Cu2SSe3SiZn in Cm, (111) facet / r²SCAN / surface formation energy 0.5 J/m²
Co12P7Zr2 in P-6, (12-31) facet / r²SCAN / surface formation energy 1.9 J/m²
Ti2TaGe2 in P4/mbm, (211) surface / r²SCAN / surface formation energy 1.9 J/m²
TbMn6Sn4Ge2 in P6/mmm, (10-10) surface / r²SCAN / surface formation energy 1.0 J/m²
O2TeY2 in C2/c, (100) facet / r²SCAN / surface formation energy 0.7 J/m²
MgHgSn2As4 in I-4, (001) surface / r2SCAN+rVV10 / surface formation energy 0.7 J/m²
CdI4Li2 in I-42m, (100) facet / r2SCAN+rVV10 / surface formation energy 0.2 J/m²
Hg4Se3S in P3221, (01-12) surface / r2SCAN+rVV10 / surface formation energy 0.6 J/m²